{"formula": "monoclinic cesium lithium palladium oxide (CsLiPdO2)", "sg": "No. 12", "xc": "mBEEF", "theoretical smallest direct gap [eV]": 1.590}
{"formula": "SrCd2O3", "sg": "P-3m1", "xc": "PBEsol", "theoretical smallest direct gap [eV]": 0.860}
{"formula": "rhombohedral Al5 As4 In2 P3", "sg": "No. 160", "case": "+1% equibiaxial strain in (0001)", "xc": "r2SCAN", "theoretical smallest direct gap [eV]": 1.656}
{"formula": "Heusler ZrRu2Sn", "case": "biaxially strained by +1% in the (001) plane, cell otherwise fixed", "xc": "HISS", "remark": "doubtful", "theoretical smallest direct gap [eV]": 0.824}